Simulation summary

| Crystal | Space group | System | Theory | Remark | Result | observed |
|---|---|---|---|---|---|---|
| cadmium mercury zinc telluride (Cd₂Hg₂ZnTe₅) | No. 160 | (112̄0)-oriented surface, 6.9 Å thick | PBE | - | E_vac − E_CBM 4.0 eV | - |
| Zr | Fm-3m | - | PBEsol | - | density of states N(E) averaged over approximately E_F ± 0.2 eV 1.429 states/eV per atom; average v_F 5.063 10⁵ m/s | - |
| Mg2SnGeO6 | R3 | Ga substituting for Ge, 1 in 4 | PBEsol | - | total spin magnetic moment of the cell 0.931 μ_B; largest local magnetic moment (spin contribution) 0.085 μ_B | - |
| Ag-Al compound AgAl₄ | No. 12 | (100)-oriented surface, 12.3 Å thick | LDA | - | theoretical electronic band gap 0.0 eV | - |
| W-Ru compound WRu | No. 187 | W_Ru[0], 36-atom supercell, Ru-rich conditions | PET-OMAD-S (machine-learned potential) | - | formation energy 0.6 eV | - |
| Al₃GaTeSeS₂ | - | isolated sheet | PBEsol | - | average in-plane Young's modulus of the sheet 70.63 N/m; ΔE_mix vs. isostructural 2D Ga₄TeSeS₂ and 2D Al₄TeSeS₂ -26.48 meV atom⁻¹ | - |
| Au-Cu-Sn compound AuCu₂Sn₃ | No. 12 | (110)-oriented surface, 8.2 Å thick | SevenNet-l3i5 (machine-learned potential) | - | γ_surf 0.6 J m⁻² | - |
| tungsten titanium nitride (WTi₇N₈) | No. 164 | Va_Ti[0] (site 1 of 3), 32-atom simulation cell, with respect to the elemental phases | RPBE | doubtful: it includes the strain energy of another functional's geometry | formation energy 2.5 eV | - |
| gallium aluminum phosphide (GaAl₂P₃) | No. 44 | (010)-oriented surface, 17.5 Å thick | PET-OMAD-S (machine-learned potential) | - | γ_surf 1.0 J m⁻² | - |
| AgInTe2 | R-3m | (11-20) surface, 6.3 Å film | PBEsol | - | mean nearest-neighbor separation 2.853 Å; slab thickness d between the centres of the outermost atoms 4.062 Å; minimum interatomic distance 2.828 Å | - |
| MoWV2O8 | P1 | - | LDA | - | density of states N(E) averaged over approximately E_F ± 0.4 eV 0.452 states/eV per atom | - |
| AlBNP | No. 187 | - | PBE+D3(BJ) | - | average volume per atom 14 A^3/atom | - |
| wurtzite AlN (101̄0) surface | No. 186 | 10.8 Å thick | PBE | - | γ_surf 2.1 J m⁻² | - |
| Ta-W-Co-Cu compound TaWCo₃Cu | No. 160 | Co_Ta[0], 24-atom simulation cell, with respect to the elemental phases | LDA | - | formation energy 1.2 eV | - |
| Mg (112̄0) surface | No. 166 | 9.6 Å thick | PBE | - | γ_surf 0.7 J m⁻² | Mg (P63/mmc): mean surface energy = 0.79 J/m² |
| InBNP (112̄0) surface | No. 160 | 6.8 Å thick | PBE | - | mean nearest-neighbor separation 1.761 Å; slab thickness d between the centres of the outermost atoms 5.209 Å; minimum interatomic distance 1.404 Å | - |